First-principles data

Task: estimate the DFT (PBEsol) result for AlSiTaO<sub>6</sub> in P4<sub>2</sub>nm.
Answer: formation energy per atom -2.89 eV per atom

Q: What does MACE-MPA-0 (machine-learned potential) give for Li2GeSe3 in Cm?
A: The formation energy per atom is -0.70 eV per atom.

Q: What does BEEF-vdW give for Zr<sub>2</sub>HgAl in Cmmm?
A: The formation energy per atom is -0.21 eV per atom.

Q: What does DFT (r2SCAN) give for Ta<sub>2</sub>CN in P3m1?
A: The formation energy per atom is -0.50 eV per atom.